Calculated properties

According to HSE, Mg1 S1 (space group F-43m, cubic) has a calculated bandgap of 4.53 eV.

According to r²SCAN, KRuO3 (space group R-3) has a density-of-states mass of conduction electrons of 30 m0, an effective density of states in the conduction band at room temperature of 4e+21 per cm³, a CB1–CB2 separation within the CBM spin channel of 0.29 eV, an effective mass of a hole (m*_h) of 1.6 m0, a valence band DOS mass of 6.1 m0 and a valence-band effective DOS at room temperature of 3.8e+20 per cm³.

According to r2SCAN+rVV10, Cs2CuPuI6 (space group C2/m) has a V/N of 42.0 Å³ per atom.

At the HSE level, AgZn2InTe4 (space group I-42m) shows a calculated bandgap of 1.53 eV.

According to r2SCAN+rVV10, Au1 Br1 Cl2 Cs1 (space group I4/mmm, tetragonal) has an average Bader charge of Cs of 0.88 e, an average Bader charge of Au of 0.55 e, an average Bader charge of Br of -0.48 e and an average Bader charge of Cl of -0.48 e.

According to r2SCAN+rVV10, S1 Sb2 Sc2 Sr2 (space group I4/mmm, tetragonal) has a Sr-site V_zz of -4.35 ×10²¹ V/m², an asymmetry parameter of the electric field gradient at Sr of 0.00, a Sr quadrupolar coupling constant C_Q (absolute value) of 32.1 MHz, a highest nuclear quadrupole resonance frequency of strontium of 5.35 MHz, a Sc-site V_zz of -6.00 ×10²¹ V/m² and an asymmetry parameter of the electric field gradient at Sc of 0.44.

According to r2SCAN+rVV10, Br6 K1 Na1 Ti1 (space group P312, trigonal) has an effective mass of conduction electrons within the a–b plane of 8.7 m0 and an electron effective mass along c of 7.9 m0.

According to r²SCAN, Li7Ba2 (space group R-3m) has an ω_p of 2.33 eV, a root mean square (RMS) electron velocity on the Fermi surface of 3.25 ×10⁵ m/s, a ρ·λ of 32.2 ×10⁻¹⁶ Ω m², a smallest intraband plasma frequency of 2.20 eV, a maximum plasma frequency of 2.57 eV and a resistivity scaling figure of merit ρλ for the best axis of 26.3 ×10⁻¹⁶ Ω m².